DFT results

Formula & Space group & System & Method & Remark & net magnetization [μ_B/atom] \\
\hline
Fe2Ir & Cmcm & - & DFT (r2SCAN) & not the ground state; doubtful & 1.9 \\
Mn$_2$AlSi & I4/mmm & - & DFT-PBEsol & - & 1.0 \\
Mn$_3$Co$_4$Ga & I4/mmm & (100) facet, 4.0 Å thick film & HSEsol & - & 2.5 \\
Tl$_2$ReCl$_2$Br$_4$ & C2/m & - & DFT (r2SCAN) & not the ground state & 0.3 \\
Cs2KMoCl6 & Fm-3m & - & DFT-PBEsol & - & 0.3 \\
FeCo$_4$Pt$_6$Cu & Pmm2 & - & DFT-PBEsol & - & 1.0 \\
B2 zirconium cobalt & - & (110) facet, 11.1 Å thick film & DFT (r2SCAN) & not the ground state & 0.3 \\
LiAgMn$_2$TiSe$_6$ & P312 & - & MS1 & - & 0.7 \\